Calculated properties

When a Ga atom (neighbours O at 1.84, 1.92, 2.00 and 2.02 Å; H at 1.75 Å; nearest metal In at 3.04 Å; 1.75 Å from the defect) at an O vacancy holding one H (charge +1; as H on metal; the missing O was bonded to 2 In and 1 Ga; nearest metals Ga at 1.8 Å, In at 2.2 Å, In at 2.3 Å, In at 3.6 Å and Ga at 3.7 Å) in In-Ga-Zn oxide (amorphous, 3:2:1 metal atomic ratio) is calculated with LAK ΔSCF on r2SCAN geometries (remark: not checked against measurements; a learned potential made the glass; without the cell's charged background, about 0.2 eV higher per unit of positive charge), the Ga 2p core-level binding energy shift relative to the Ga average in the defect-free film is -0.05 eV.